Calculated properties

Q: What does a mean-field microkinetic model on rev-vdW-DF2 (worse than guessing on published processes) give for Zr(N(CH3)2)4/SiH4 thermal ALD of ZrSi2 on the Si-terminated ZrSi2(021) surface (axes c < a < b) (doses: 10 Pa for 2 s then 100 Pa for 10 s, with 5 s purges) (remark: this model missed its lab check; growth from the precursor alone may be false; the model has no sink for the precursor's carbon, so any that stays limits growth; no growth of ZrSi2, with solid C favoured; that may be false, as this functional puts deposition too far uphill; not yet steady)?
A: The net number of Si atoms deposited per unit area per cycle at 200 °C is 0.28 atoms/nm² and the net number of Zr atoms deposited per unit area per cycle at 200 °C is 0.14 atoms/nm².

Q: What does a mean-field microkinetic model on RPBE//rev-vdW-DF2 (worse than guessing on published processes) give for thermal ALD of Ti5Si3 on Si/Ti-terminated Ti5Si3(0001) from Ti(N(CH3)2)4, then SiCl4, then H2 (doses: 10 Pa for 2 s then 100 Pa for 10 s then 100 Pa for 10 s, with 5 s purges) (remark: this model missed its lab check; the model has no sink for the precursor's carbon, so any that stays limits growth; some by-products' volatility is assumed; no growth of Ti5Si3; that may be false, as this functional puts deposition too far uphill)?
A: The net number of Si atoms deposited per unit area per cycle at 200 °C is 0.00 atoms/nm², the net number of Ti atoms deposited per unit area per cycle at 200 °C is -0.0088 atoms/nm², the net number of Si atoms deposited per unit area per cycle at 300 °C is -0.078 atoms/nm² and the net number of Ti atoms deposited per unit area per cycle at 300 °C is -0.13 atoms/nm².